Calculated properties

crystal & system & functional & result \\
\hline
the second intermediate in the aqueous cleavage of the Si-O bond of Si(CH2OH)(OH)2-OSiH3 (a cluster model of a low-k film or a silane's monolayer) by H3PO4 & 3 further explicit waters, etchant at 1 mol/L, associative path; at this point: adduct & B3LYP-D4/C-PCM & length of the Si–O bond to the leaving group 1.950 Å \\
the transition state of the gas-phase ligand exchange Cu(acac)2 + SiCl4 → Cu(acac)Cl + SiCl3OC(CH3)(CHC(CH3)(O)) & doublet path, step 2 of 2; acac: acetylacetonate & ωB97X-D3(BJ) & d(Si–O) for the bond formed by the reaction 1.67 Å; MBO of the Si–O bond that forms in the reaction 1.02 \\